At the transition-state theory on optB88-vdW//r2SCAN+rVV10 level, the reaction Hf(NMe2)4 → HfC8H24N4(H)* (in which the surface's O-H bond parts, with what it took from the surface in brackets; Hf(NMe2)4 = tetrakis(dimethylamido)hafnium) at a full inhibitor layer of 1-hexyne (bound by BuCCH + OH* → C6H9* + H2O; 5.0 per nm²) on amorphous HfO2 with 6.7 OH/nm² (surface cell area 1.19 nm², p = 10 Pa) (remark: not checked against measurements; a higher saddle may lie on the way; an unconfirmed saddle; one patch of a glass that a learned potential made; the inhibitors move aside, over an unknown barrier; with estimated vibrations) shows a Arrhenius activation energy of the reaction from the adsorbed state (250 °C) of 2.86 eV, a log10 of the rate constant of the reaction from the adsorbed state in s⁻¹ (250 °C) of -17.6 and a log10 of the forward rate per site in s⁻¹, ignoring the reverse reaction (250 °C) of -24.6. According to transition-state theory on r2SCAN+rVV10, the reaction C10H23Si* + H2 → C10H24Si + H* at a full inhibitor layer of (dimethylamino)dimethyl(octyl)silane (bound by SiMe2(nOct)(NMe2) + H* → SiC10H23* + C2H7N; 2.8 per nm²) on amorphous SiO2 with 4.1 OH/nm² (surface cell area 1.45 nm², p = 10 Pa) (remark: this method missed its lab check on layers' densities and losses; crowded by its periodic images; one patch of a glass that a learned potential made; the reference surface relaxed to a lower form; the slab has a lower form) has a Arrhenius activation energy of the reaction from the adsorbed state (250 °C) of 2.41 eV, a log10 of the prefactor of the reaction from the adsorbed state in s⁻¹ (250 °C) of 10.9, a log10 of the rate constant of the reaction from the adsorbed state in s⁻¹ (250 °C) of -12.3, a log10 of the reverse rate constant in s⁻¹ (250 °C) of -1.5 and a log10 of the reaction probability per collision (250 °C) of -26.3. At the transition-state theory on optB88-vdW//r2SCAN+rVV10 level, the reaction MoO2Cl2 → MoO2Cl2* (between the inhibitors) at a full inhibitor layer of butanoic acid (bound by nPrCOOH → C4H7O2* + ½ H2; 5.6 per nm²), less one molecule per cell, on bare TiN(100) slab (surface cell area 1.78 nm², p = 10 Pa) (remark: not checked against measurements; from a constrained structure, not a true saddle; the adsorbed precursor is ionized, so this holds only at about one per cell; the top may be a constrained point on the way into the layer; with estimated vibrations) shows a Arrhenius activation energy of the reaction from the adsorbed state (400 °C) of 0.23 eV, a log10 of the rate constant of the reaction from the adsorbed state in s⁻¹ (400 °C) of 10.5 and a log10 of the forward rate per site in s⁻¹, ignoring the reverse reaction (400 °C) of 3.2. At the transition-state theory on rev-vdW-DF2//r2SCAN+rVV10 level, the reaction Ru(EtCp)2 → C14H17Ru* + H* (by C-H scission; Ru(EtCp)2 = bis(ethylcyclopentadienyl)ruthenium) at a full inhibitor layer of thiophene (bound by thiophene → C4H3S* + ½ H2; 4.7 per nm²) on clean Cu(111) (surface cell area 1.48 nm², p = 10 Pa) (remark: not checked against measurements; a higher saddle may lie on the way; an unconfirmed saddle; the inhibitors move aside, over an unknown barrier; with estimated vibrations) shows a Arrhenius activation energy of the reaction from the adsorbed state (250 °C) of 2.71 eV, a log10 of the rate constant of the reaction from the adsorbed state in s⁻¹ (250 °C) of -12.2, a log10 of the reverse rate constant in s⁻¹ (250 °C) of 5.7 and a log10 of the reaction probability per collision (250 °C) of -25.2.